[r²SCAN+rVV10] a-SiO2 with a surface OH coverage of 4.1 per nm², reaction C8H18O3P* + H2 → OctPO3H2 + H* at a full inhibitor layer of octylphosphonic acid (bound by OctPO3H2 + OH* → PC8H18O3* + H2O; 4.1 per nm²), 1.45 nm² cell (remark: one patch of a glass that a learned potential made; the reference surface relaxed to a lower form; the slab has a lower form): d_H-Si (new bond, product state) = 1.47 Å